Simulation summary

When the band of the bend of CH bonded to two C and Hf (the 6th highest in wavenumber of 6 such; 3 modes per cell) at the reacting site before the step O-H* + (O)2Hf(C5H5)(NMe2)* → (O)3Hf(C5H5)* + HNMe2 (earlier: HfCp(NMe2)3 binds at O-H and loses NMe2 as HNMe2, then the grafted group loses NMe2 as HNMe2 to another O-H) on amorphous SiO2 with 4.1 OH per nm² (1.5 nm² cell) is calculated with GGA-PBEsol (remark: such values missed their lab check in r2SCAN+rVV10; one small patch, and a learned potential made the glass), the intensity-weighted band centre (harmonic) is 798 1/cm.